Crystal & Symmetry & Method & Calculated minimum direct band gap [eV] & Calculated band gap including spin-orbit coupling [eV] \\
\hline
CaZnGeO4 & Pnma & HSE06 hybrid DFT & 4.44 & 4.44 \\
GaMoTe2S & R3m & HSE06 hybrid DFT & 1.41 & 1.23 \\